DFT results

[vdW-DF3-opt2] cesium potassium magnesium selenide (CsKMgSe2) (I-4m2): electron effective mass = 0.23 electron masses
[DFT-PBEsol] calcium aluminum selenide (CaAl2Se4) (I-42m): electron effective mass = 0.23 electron masses
[r2SCAN+D3(BJ)] Bi4Sb2S3 (P-3m1): electron effective mass = 0.11 electron masses
[DFT-r2SCAN] lithium zirconium selenide (Li2ZrSe3) (C2/m): electron effective mass = 0.54 electron masses
[PBEsol+D3(BJ)] Sr2NaO6I (R-3): electron effective mass = 0.60 electron masses
[DFT (LDA)] ordered SrHf0.5Zr0.5O3 (I4/m): electron effective mass = 0.65 electron masses
[r2SCAN+rVV10+SOC] scandium bismuth sulfide (ScBiS3) (P2_1/m) (remark: doubtful): electron effective mass = 0.64 electron masses
[DFT-HSE06] InLiSeS (I2_12_12_1): electron effective mass = 0.27 electron masses
[DFT-PBEsol] Hg2CuAs2O8 (P-1) (remark: doubtful: two programs disagree under PBEsol): electron effective mass = 0.74 electron masses
[DFT-PBEsol] Rb4TlF5 (I4): electron effective mass = 1.05 electron masses
[DFT-r2SCAN] NaTaN2 (R-3m): electron effective mass = 0.61 electron masses
[HISS] ordered SnS0.2Se0.4Te0.4 (R3m): electron effective mass = 0.26 electron masses
[DFT-r2SCAN] ordered Sr0.25Ba0.75S (P4/mmm) (remark: doubtful): electron effective mass = 0.45 electron masses
[rVV10] MnCaBr4Cl2 (C2): electron effective mass = 0.82 electron masses
[AM05] ordered Cd0.25Zn0.75Se0.5Te0.5 (Cm): electron effective mass = 0.08 electron masses
[DFT (LDA)] Pt2HfS5Se (P3m1): electron effective mass = 0.44 electron masses
[LAK] Ti4Pt4SnSi3 (P-43m): electron effective mass = 0.62 electron masses
[TASK] TlMgAlI2Br4 (C2): electron effective mass = 0.81 electron masses
[DFT-HSE06] In3Ga3Sb2As2P2 (Cm): electron effective mass = 0.06 electron masses
[mTASK] BaAlSnH (P3m1): electron effective mass = 0.30 electron masses
[DFT-PBEsol] PbHg2ZnTeS3 (Pmm2): electron effective mass = 0.26 electron masses
[DFT-PBEsol] ZnCdGa4O8 (F-43m): electron effective mass = 0.21 electron masses
[DFT (LDA)] TiSiO4 (titanium orthosilicate) (I-4) (remark: doubtful): electron effective mass = 3.41 electron masses
[MS-B86bl] ordered Mg0.25Cd0.5Zn0.25Te (I-4): electron effective mass = 0.11 electron masses